{"compound": "reaction Ru(CH2CHCH2)(CH2CHCH)(cod)* → Ru(CH2CHCH2)(cod)* + CH2CHCH* on Ru(0001)", "system": "cod: 1,5-cyclooctadiene", "method": "harmonic transition-state theory on r2SCAN+rVV10//rev-vdW-DF2", "remark": "the same calculation in rev-vdW-DF2 missed its lab check on barriers", "log10 of the rate constant of the forward reaction in s⁻¹ at 200 °C": 5.7, "log10 of the rate constant of the forward reaction in s⁻¹ at 300 °C": 7.2, "log10 of the rate constant of the forward reaction in s⁻¹ at 400 °C": 8.2, "log10 of the site-normalized backward rate constant in s⁻¹ at unit coverages, 300 °C": 4.6}
{"compound": "dissociation of adsorbed MoOCl4 into adsorbed MoOCl3 and Cl on O-precovered Mo(110) (10.7 O atoms per nm²)", "system": "supercell area of 1.12 nm²", "method": "harmonic transition-state theory on optB88-vdW//rev-vdW-DF2", "remark": "the same calculation in rev-vdW-DF2 missed its lab check on clean surfaces' barriers; the layer rearranges into a higher form than its reference, and a lower one may exist; a pose with a barely broken bond is lower; an adsorbed state may be short-lived; it may split as it lands; the layer has a lower arrangement that the search missed; the barrier may be far too high, as the path may not begin at the reactant's lowest pose; a lower path, on which other bonds change too, may exist; may be too fast, as any rise to the separated fragments isn't counted", "log10 of the rate constant of the forward reaction in s⁻¹ at 200 °C": 7.0, "log10 of the rate constant of the forward reaction in s⁻¹ at 300 °C": 7.9, "log10 of the rate constant of the forward reaction in s⁻¹ at 400 °C": 8.6}